IrPd6Au2Zn9 (space group Cmmm), (010) surface
functional: DFT (r2SCAN)
surface formation energy: 1.40 J m-2

ScOF (space group R-3m), (0001) surface
functional: r2SCAN+rVV10
surface formation energy: 0.58 J m-2

cubic ThCu4Au(210) slab (space group F-43m)
functional: DFT (r2SCAN)
surface formation energy: 1.71 J m-2

hexagonal PrOs2(10-10) slab (space group P6_3/mmc)
functional: r2SCAN+rVV10
surface formation energy: 2.03 J m-2

CuSb (space group P63/mmc), (11-22) surface
functional: DFT-PBEsol
surface formation energy: 0.75 J m-2

monoclinic Na2Mg4TiF14(001) slab (space group C2/m)
functional: DFT (r2SCAN)
surface formation energy: 0.19 J m-2

rhombohedral Mg32TeSe25S6(01-12) slab (space group R3m)
functional: DFT (r2SCAN)
surface formation energy: 0.63 J m-2

tetragonal EuNi2As2(100) slab (space group P4/nmm)
functional: DFT (r2SCAN)
surface formation energy: 0.92 J m-2